Computed values

[rev-vdW-DF2] trigonal SnMoTe4 (P3m1, #156): formation energy = 0.01 eV/atom
[PBE+D3(BJ)] HfSnF8 (P2): formation energy = -2.98 eV/atom
[LDA] trigonal AlB5N4P2 (P3m1, #156) (remark: doubtful: it includes the strain energy of another functional's geometry): formation energy = -0.32 eV/atom
[PBE+U] hexagonal Eu4Au9Hg13 (P-6m2, #187): formation energy = -0.30 eV/atom